1. an isolated pair of neutral Re and Au atoms, lowest electronic state found, relative to the separate atoms: scalar-relativistic PBE0 (remark: not checked against measurements) interaction energy (1 Å apart) 318.4 eV
2. the gas-phase dissociative electron attachment e⁻ + C3F3 → CF2C⁻ + CF, parent molecule: trifluoropropargyl radical: B2GP-PLYP-D3(BJ)//ωB97X-D3(BJ) (remark: not checked against measurements) thermochemical threshold energy at 0 K 3.00 eV
3. V_O+2H complex in a-InGaZnO (In:Ga:Zn = 10:1:1): HISS (remark: a learned potential made the glass; not checked against measurements; in r2SCAN it would probably ionise first at some sites; a larger cell would probably lower r2SCAN's barrier at most sites) standard deviation over sites of the lowest single-hop barrier (charge 0, from two H on metals to one H on metal and a hydroxyl) 0.50 eV
4. β-Si₃N₄(0001) surface terminated with 6.0 NH₂ and 6.0 NH per nm², band of the N-H stretch of hydrogen-bonded NH2 bonded to two Si (the higher in wavenumber of 2 such; one mode per cell) at the reacting site before the step N-MoCl4* + NH3 → N-MoCl3(NH2)* + HCl (earlier: MoCl5 binds at N-H and loses Cl as HCl; one surface proton had also moved), in-plane cell area of 1.5 nm²: r2SCAN+rVV10 (remark: not checked against measurements) infrared intensity (per cell, field normal to the surface) 93 km/mol
5. Si(001)-2×1 surface without adsorbates, band of the wag of SbH2 bonded to Si (one mode per cell) at the reacting site after the step SbH3(g) → SbH2* + H* (at the two atoms of one dimer (bare Si and bare Si)), in-plane cell area of 2.4 nm²: r2SCAN+rVV10 (remark: not checked against measurements; this method's intensities are noisy on Si and Ge, and weak ones by twofold or more; the product may have lower forms) infrared intensity (per cell, field normal to the surface) 12 km/mol
6. elementary step CHNH* + * → CNH* + H* on C54-TiSi₂(111) with Si termination: harmonic transition-state theory on optB88-vdW//rev-vdW-DF2 (remark: the same calculation in rev-vdW-DF2 missed its lab check on barriers) log10 of the forward rate constant in s⁻¹ (200 °C) -0.6, log10 of the forward rate constant in s⁻¹ (300 °C) 1.8, log10 of the forward rate constant in s⁻¹ (400 °C) 3.6
7. Rh₂Si (101) in Pnma, No. 62, outer planes as cut: Rh/Rh/Rh/Si at depths of 0.0/0.2/0.4/0.7 Å, number 2 by rising energy of 2 such terminations, which differ deeper down, axes: 5.5 × 3.9 × 7.4 Å: rev-vdW-DF2 (remark: not checked against measurements) surface energy (at mid-range chemical potentials) 2.92 J/m², surface energy (Si-poor limit) 2.71 J/m², surface energy (Si-rich limit) 3.13 J/m²
8. reaction Al(Me-amd)(CH3)* → Al(Me-amd)* + CH3* on Ni(111), Me-amd: N,N'-dimethylacetamidinate: r2SCAN+rVV10//rev-vdW-DF2 (remark: this method puts whole depositions too far uphill) reaction energy (each species adsorbed separately) 0.05 eV
9. TiN(111) with a full monolayer of O at the next-layer N lattice sites and 1/3 ML H bonded to O, MoCl5 adsorbed on a full inhibitor layer of trimethoxy(propyl)silane (bound by Si(nPr)(OMe)3 + H* → SiC5H13O2* + CH4O; 1.8 per nm²), A = 1.62 nm² per cell: rev-vdW-DF2//r2SCAN+rVV10 (remark: not checked against measurements; the adsorbed precursor is ionized, so this holds only at about one per cell) molecular adsorption energy (negative if bound) -1.50 eV
10. gas-phase dissociation MoMeCl5 → MoMeCl4 + Cl: r2SCAN-D4//ωB97X-D3(BJ) (remark: not checked against measurements) bond dissociation energy at 0 K 1.56 eV
11. bare Mo(110), reaction C5H7O2* + H2O → Hacac + OH* at a full inhibitor layer of acetylacetone (enol) (bound by Hacac → C5H7O2* + ½ H2; 3.3 per nm²), 1.54 nm² cell: r2SCAN+rVV10 (remark: the reference surface relaxed to a lower form) Bader charge of the reacting H atom at the transition state 0.64 e
12. a-In–Ga–Zn–O with cation ratio In:Ga:Zn = 2:1:1, In atom (bonded to 5 O; 3.72 Å from the defect) at an O vacancy holding one H (charge +1; as H on metal; the missing O was bonded to 2 Ga and 1 Zn; nearest metals Ga at 1.8 Å, Zn at 1.9 Å, Ga at 2.6 Å, Ga at 2.7 Å and Ga at 3.7 Å): r2SCAN (remark: not checked against measurements; a learned potential made the glass; without the cell's charged background, about 0.2 eV higher per unit of positive charge; with the core hole its sign may differ) initial-state In 1s binding-energy shift (relative to its element's mean in the defect-free film) -0.28 eV, initial-state In 1s binding-energy shift (relative to the same atom without the defect) 0.01 eV